[SevenNet-0 (machine-learned potential)] cubic Sr₃MgO (Pm3̄m), neutral V(Sr) center, relative to the pure elements, supercell of 40 atoms: formation energy = 0.91 eV
[hybrid DFT (HSE06)] monoclinic Rh₃IrGe₄ (Pm), neutral V(Ge) center (site 4 of 4), relative to the pure elements, supercell of 32 atoms (remark: doubtful: it includes the strain energy of another functional's geometry): formation energy = 3.59 eV
[hybrid DFT (HSE06)] monoclinic TiVO₄ (P2₁/m), (001)-oriented surface, 17.9 Å thick film: largest spin moment on one atom = 0.796 μB
[DFT (PBEsol)] tetragonal Nb₂MoCu (P4/mmm), neutral Nb(Cu) center, relative to the pure elements, supercell of 32 atoms: formation energy = 0.31 eV
[DFT (r2SCAN)] tetragonal PdTeI (P4₂/mmc), (001)-oriented surface, 5.6 Å thick film: density of states within about 0.2 eV of the Fermi level = 0.661 states/eV per atom
[DFT (r2SCAN)] monoclinic Y₂PtGa₂ (C2/m): theoretical band gap = 0.00 eV
[DFT (r2SCAN)] triclinic Cd₃Hg₂ZnSbSe₅ (P1), intermediate pair configuration: shortest distance between the two Sb atoms = 2.965 Å
[r²SCAN0] monoclinic SnGe₅SSe₅ (Pm): theoretical widest gap near the Fermi level = 1.079 eV, theoretical gap between filled and empty levels = 1.079 eV
[hybrid DFT (HSE06)] RhAgTe4 (P2/m), (100) surface, 10.2 Å film: density of states within about 0.2 eV of the Fermi level = 0.403 states/eV per atom
[DFT (r2SCAN)] MgLa2Si2 (P4/mbm), neutral La vacancy, 30-atom cell: density of states within about 0.4 eV of the Fermi level = 0.489 states/eV per atom
[DFT (r2SCAN)] hexagonal IrAl₃ (P6₃/mmc), As(Ir) center, 12.5% As-doped: lattice constant a = 4.273 Å, lattice constant c = 7.927 Å, mean distance from the doped site to its 11 nearest neighbours = 2.857 Å, change in volume per atom = 2.485 %
[DFT (PBEsol)] cubic BaMnIn₃ (Pm3̄m): bulk modulus = 54 GPa
[r²SCAN+SOC] NbNi2Al (P63/mmc), Ga substituting for Al, 1 in 8: density of states within about 0.4 eV of the Fermi level = 0.528 states/eV per atom
[r²SCAN+rVV10] rhombohedral V₂WMo₂ (R3̄m), (101̄1)-oriented surface, 3.6 Å thick film: surface energy = 3.52 J/m2
[DFT (r2SCAN)] orthorhombic YPtAl (Pnma), (010)-oriented surface, 6.6 Å thick film: surface energy = 1.59 J/m2
[PET-OMat-S (machine-learned potential)] tetragonal Ti₂FeIr (P4/mmm), neutral V(Ti) center, relative to the pure elements, supercell of 32 atoms: formation energy = 2.26 eV
[DFT (PBEsol)] rhombohedral LiMgH₃ (R3̄), Co(Li) center, site fraction 1/8: theoretical widest gap near the Fermi level = 1.133 eV, theoretical gap between filled and empty levels = 1.133 eV
[PBEsol+D3] InGa2Te3 (Cm), sheet, 1 layer: mean electron effective mass = 0.24 m_e
[DFT (r2SCAN)] monoclinic Co₃Pt₄Ni₂ (C2/m): spin polarisation near the Fermi level = -64.81 %, largest spin moment on one atom = 2.155 μB
[DFT (r2SCAN)] monoclinic Au₈Ag₂InSn (C2/m): volume = 18.3 Å³/atom
[hybrid DFT (HSE06)] trigonal TaWMo₂P₄ (P3m1), (112̄0)-oriented surface, 4.8 Å thick film: work function = 4.68 eV
[DFT-LDA] monoclinic Sr₂ZnO₃ (C2/c), (001)-oriented surface, 17.7 Å thick film: ionization energy = 4.80 eV
[r²SCAN+D3(BJ)-ATM] tetragonal La₂Pt₃Zn₄In (P4̄m2), neutral Pt(Zn) center (site 2 of 3), 30-atom supercell: density of states within about 0.4 eV of the Fermi level = 0.498 states/eV per atom
[WC] tetragonal TiS₂ (I4/m), neutral S(Ti) center, Ti-rich case, periodic cell with 36 atoms (remark: doubtful: it includes the strain energy of another functional's geometry): formation energy = 7.18 eV
[MS-PBEl] tetragonal Y₃Si₂ (P4/mbm), La(Y) center (4-fold site), site fraction 1/18 (remark: doubtful: it includes the strain energy of another functional's geometry): substitution energy = 0.77 eV
[hybrid DFT (HSE06)] tetragonal Zn₇Al (I4/mmm), (100)-oriented surface, 5.8 Å thick film (remark: doubtful: it includes the strain energy of another functional's geometry): surface energy = 0.93 J/m2
[DFT-LDA] trigonal Co₅Pd (P3̄m1) (remark: doubtful: it includes the strain energy of another functional's geometry): formation energy = 0.11 eV/atom
[hybrid DFT (HSE06)] HfZr2CN2 (I4/mmm), (100) surface, 9.7 Å film: work function = 2.79 eV
[hybrid DFT (HSE06)] AgInS2 (Pna21): formation energy = -0.55 eV/atom
[DFT (r2SCAN)] tetragonal CdGeN₂ (I4̄2d), (110)-oriented surface, 3.5 Å thick film: surface energy = 1.45 J/m2
[DFT-LDA] tetragonal Ti₂TaSn (P4/mmm): density of states within about 0.2 eV of the Fermi level = 0.747 states/eV per atom, mean Fermi velocity = 3.410 10⁵ m/s
[DFT (r2SCAN)] tetragonal PtNi₂CuAl₄ (P4mm), Cd(Al) center (next to 6 Al and 8 Ni), site fraction 1/16: density of states within about 0.4 eV of the Fermi level = 0.341 states/eV per atom